{"formula": "rock-salt PbTe", "sg": "Fm-3m", "measured": "bulk modulus = 41 GPa (cubic, 293 K, polycrystal average from single-crystal data)", "xc": "DFT-LDA", "bulk modulus [GPa]": 52}
{"formula": "KYS2", "sg": "R-3m, No. 166", "xc": "DFT-LDA", "bulk modulus [GPa]": 54}
{"formula": "K3RbF4", "sg": "Cmmm", "xc": "DFT (PBE)", "bulk modulus [GPa]": 28}
{"formula": "TaCrN2", "sg": "P-3m1, No. 164", "xc": "SevenNet-l3i5 (machine-learned potential)", "bulk modulus [GPa]": 247}
{"formula": "AuB3O6", "sg": "C2, No. 5", "xc": "DFT (PBE)", "bulk modulus [GPa]": 88}
{"formula": "ordered Sn0.5Ge0.25Si0.25", "sg": "Pmm2, No. 25", "xc": "MACE-MPA-0 (machine-learned potential)", "bulk modulus [GPa]": 51}
{"formula": "ordered InAs0.75Sb0.25", "sg": "Amm2, No. 38", "xc": "PET-MAD-S 1.6+D3(BJ) (machine-learned potential)", "bulk modulus [GPa]": 53}
{"formula": "ordered HfGa0.75Al0.25", "sg": "Pmmm, No. 47", "xc": "MACE-MPA-0 (machine-learned potential)", "bulk modulus [GPa]": 109}